Computed values

DD-PBE0 on HSE06 geometries predicts that Hf on Al's site next to a vacancy of Al in θ-Al2O3 [C2/m] (charge -1, spin 1/2, on the Al site with 4 O at a mean 1.77 Å and the Al site with 6 O at a mean 1.93 Å, about Cs symmetry, nucleus: Al with 6 O at 1.84 to 2.05 Å, 1.89 Å from the atom with the most spin, mean of 2 alike) (remark: the isotropic part lacks core polarization) has a ²⁷Al isotropic hyperfine coupling constant of -24.7 MHz and a ²⁷Al dipolar hyperfine coupling b (A∥ = a_iso + 2b) of 1.19 MHz. DFT-HSE06 gives Li on Al's site next to Ti on Al's site in wurtzite AlN [P63mc] (charge -2, spin 1/2, about Cs symmetry, nucleus: Al with 4 N at 1.86 to 1.92 Å, 3.26 Å from the atom with the most spin, mean of 2 alike) (remark: the isotropic part lacks core polarization) a ²⁷Al isotropic hyperfine coupling constant of 10.5 MHz and a ²⁷Al dipolar hyperfine coupling b (A∥ = a_iso + 2b) of 0.90 MHz.